Calculations on Mg3ZnSe4 in P-43m with r2SCAN meta-GGA yield a hole eff. mass (directional harmonic avg.) of 0.488 m_0.
With HSE06 hybrid DFT, we obtain for BaCaIrGa in R3m (remark: doubtful) a mean magnitude of the group velocity on the Fermi surface of 2.298 10⁵ m/s.
With HSE06 hybrid DFT, we obtain for SrBiSe3 in C2/m a calculated density of 5.258 g/cm^3, a mean nearest-neighbour (NN) spacing of 2.746 Å, an a-axis length of 15.85 Å, a lattice constant b of 5.617 Å, a lattice parameter c of 8.107 Å and a β (conventional cell) of 110.9 degrees.
Calculations on L12 PdCu3 in Pm-3m (at 4.5 GPa) with rSCAN yield a density of states N(E) averaged over approximately E_F ± 0.2 eV of 0.358 states/eV per atom and a mean magnitude of the group velocity on the Fermi surface of 7.384 10⁵ m/s.
With r2SCAN meta-GGA, we obtain for LaCO in C2/m a minimum optical phonon frequency ω_min at the Γ point (imaginary modes negative) of 89.45 cm⁻¹.
Calculations on YSc2N in R-3m with DFT (PBEsol) yield an a-axis length of 3.237 Å, a lattice parameter c of 25.16 Å, a calculated density of 4.208 g/cm^3 and a mean nearest-neighbour (NN) spacing of 2.476 Å.
Calculations on AgGaSn2 in P4/mmm with WC (remark: doubtful) yield a mean magnitude of the group velocity on the Fermi surface of 9.086 10⁵ m/s.
Calculations on BaIr2Cd in R-3m with DFT (PBEsol) yield a minimum optical phonon frequency ω_min at the Γ point (imaginary modes negative) of 37.69 cm⁻¹.